Computed values

PET-OMat-S (machine-learned potential) predicts that Ni₂Sr₂As₂N [C2/m] has a wavenumber of the lowest-lying optical phonon at the Brillouin zone centre (negative if imaginary) of 86.84 cm⁻¹.

rVV10 predicts that CdSrAsI [R-3m] has a wavenumber of the lowest-lying optical phonon at the Brillouin zone centre (negative if imaginary) of 26.66 cm⁻¹.